DFT results

Compound  Case  Theory  Remark  Result
suspended 8-cation-layer-thick TiO2 membrane cut parallel to the (100) plane of anatase (I41/amd)  (2×1) surface cell, 3 extra O in peroxide form per face per 72 Å²  one-shot HSE06 on r²SCAN+rVV10 orbitals and geometries  not checked against measurements; one-shot gaps come out too wide in this compound; the k-mesh can miss a band edge  electron affinity (from the bulk band edge, mean of both faces) 4.29 eV
freestanding (001)-oriented tetragonal Hf0.5Zr0.5O2 (P42/nmc) thin film with a thickness of 2 cation layers  3.6 x 3.6 x 5.2 Å reference cell for hkl, interleaved Hf and Zr planes, top and bottom surfaces each with 2 H2O adsorbed per 26 Å² cell  HSE06 on r²SCAN+rVV10 geometries  not checked against measurements; it may have no barrier to the lower form; sensitive to the arrangement of H; only metastable; the k-mesh can miss a band edge  electron affinity (from the bulk band edge, face with the higher vacuum level) 0.72 eV; electron affinity (from the bulk band edge, face with the lower vacuum level) 0.20 eV
unsupported (110) thin film of fluorite-structured CeO2 (Fm-3m) with 8 cation layers  εxx = εyy = +2%, clean slab  r²SCAN+rVV10  not checked against measurements; the k-mesh can miss a band edge  electron affinity (from the bulk band edge, mean of both faces) 3.42 eV
freestanding (100)-oriented tetragonal HfO2 (P42/nmc) thin film with a thickness of 8 cation layers  orientation given for a 3.6 × 3.6 × 5.2 Å bulk cell, each surface with 1 NH in place of 1 O per 37 Å²  HSE06 on r²SCAN+rVV10 geometries  not checked against measurements; it may have no barrier to the lower form; sensitive to the arrangement of H; only metastable; the k-mesh can miss a band edge  electron affinity (mean of both faces) 1.26 eV